{"compound": "bare p(2×2) buckled-dimer (100) surface of silicon modified by adding 1.7 hydrogen atoms per square nanometer", "system": "recoil ejection of H from the surface, topmost H, bonded to 1 surface Si atom, initial velocity along the outward normal, 1.18 nm² supercell, T = 0 K", "method": "r2SCAN molecular dynamics", "remark": "this method missed its lab check on differences between elements' cohesive energies; from the kinematics of one elastic head-on hit from behind, so not a sputtering threshold", "minimum He ion energy to give the threshold recoil [eV]": 5.59, "minimum Ne ion energy to give the threshold recoil [eV]": 19.8, "minimum Ar ion energy to give the threshold recoil [eV]": 37.4, "minimum Kr ion energy to give the threshold recoil [eV]": 76.5, "minimum Xe ion energy to give the threshold recoil [eV]": 119, "minimum electron energy to give the threshold recoil [keV]": 1.65}